First-principles data

Formula & Symmetry & Case & Theory & Remark & Result \\
\hline
alpha-quartz SiO$_2$ & P3$_2$21 & aluminum–aluminum complex (Al$_{\mathrm{Si}}$–Al$_{\mathrm{Si}}$), spin-1/2 center with charge -1 and roughly C1 symmetry & DD-PBE0 on HSE06 geometries & - & total aluminum spin population -0.01 electrons; total oxygen spin population 1.01 electrons; total silicon spin population 0.00 electrons \\
amorphous Al$_2$O$_3$ surface with an OH density of 7.2 nm⁻² & - & reaction O-H* + Zr(NMe2)4 → O-Zr(NMe2)3* + HNMe2 (Zr(NMe2)4 = tetrakis(dimethylamido)zirconium), 1.11 nm² supercell & rev-vdW-DF2//r2SCAN+rVV10 & not checked against measurements; one patch of a glass that a learned potential made; the slab has a lower form & ΔE, separated reactants → adsorbed products -2.56 eV; overall reaction energy, separated reactants to separated products -2.32 eV; E$_{des}$ of the gaseous product 0.24 eV \\